We ran r²SCAN+rVV10 on a Mo interstitial in gallium antimonide (remark: this charge state isn't settled) and found that its shortest Mo–Ga separation, defect charge +2 is 2.64 Å.